{"formula": "WMoN", "sg": "R3m", "case": "at 1.5 GPa", "xc": "DFT (PBEsol)", "V/N [Å^3/atom]": 12}
{"formula": "ordered CdSe₀.₅Te₀.₅", "sg": "P3m1", "case": "-3% uniaxial deformation along [11̄00], cell otherwise fixed", "xc": "HSE06 hybrid DFT", "computed band gap [eV]": 0.7}
{"formula": "MgTe", "sg": "P6₃/mmc", "xc": "GW (G0W0@PBE)", "computed band gap [eV]": 1.6, "measured": "MgTe (phase not stated): band gap 3.5 eV (approximate)"}
{"formula": "ScInN2", "sg": "P3m1", "case": "at 5 GPa", "xc": "DFT (PBE)", "V/N [Å^3/atom]": 15}
{"formula": "Ba₂SrTi₃O₉", "sg": "Cmmm", "case": "uniaxially strained by -0.75% along [001]", "xc": "DFT (PBE)", "largest Ti–ligand distance in the first coordination shell [Å]": 2.022, "average lateral strain [%]": 0.197}
{"formula": "ordered Si₀.₅Ge₀.₅", "sg": "P3m1", "case": "-1% (101̄0) biaxial strain", "xc": "GW (G0W0@LDA)", "computed band gap [eV]": 0.6, "measured": "Si0.5Ge0.5 (alloy, amorphous): optical gap 1.43 eV (film, hydrogenated a-Si,Ge:H, about 50 at.% Ge, magnetron sputtered, Tauc plot)"}
{"formula": "Co2Ni2As3P", "sg": "Pmm2", "case": "at 20 GPa", "xc": "DFT (PBE)", "D(E) averaged from about 0.2 eV below to about 0.2 eV above EF [states/eV per atom]": 0.543}
{"formula": "ordered ZnS₀.₆Se₀.₄", "sg": "R3m", "case": "+3% shear, axes [112̄0] and [11̄00]", "xc": "DFT (PBEsol)", "conduction-band effective mass [m₀]": 0.14}
{"formula": "SrPb₂Zr₂Nb₂O₁₂", "sg": "R3̄m", "xc": "DFT (PBEsol)", "conduction-band effective mass [m₀]": 0.53}
{"formula": "Zn3In2S6", "sg": "P3m1", "case": "+3.6% biaxial strain in the (0001) plane", "xc": "PBE+D3(BJ)", "(0001) out-of-plane strain [%]": -3.361}
{"formula": "TiMoSi", "sg": "F-43m", "xc": "MACE-MPA-0 (machine-learned potential)", "V/N [Å^3/atom]": 17}
{"formula": "HfMoN₂", "sg": "P6̄m2", "case": "-1% (0001) biaxial strain", "xc": "PET-MAD-S 1.6 (machine-learned potential)", "energy difference ΔE with respect to the unstrained lattice [meV atom⁻¹]": 4.171, "⟨σ∥⟩ (tension positive) [GPa]": -6.338}